Simulation summary

clean Cu(111), reaction [C6H6N]* + HfCp2Cl2 → Cl* + [C6H6N]Hf(C5H5)2Cl (HfCp2Cl2 = dichlorobis(cyclopentadienyl)hafnium) at a full inhibitor layer of aniline (bound by aniline → C6H6N* + ½ H2; 5.4 per nm²), 1.48 nm² supercell by r2SCAN+rVV10 (remark: a surface atom is drawn up, over an unknown barrier; an inhibitor lifts off the surface, over an unknown barrier; an unconfirmed saddle) -> reacting Hf–N bond distance at the saddle point 3.04 Å, reacting Hf–Cl bond distance at the saddle point 2.53 Å, reacting Cl–Cu bond distance at the saddle point 2.37 Å, reacting N–Cu bond distance at the saddle point 1.92 Å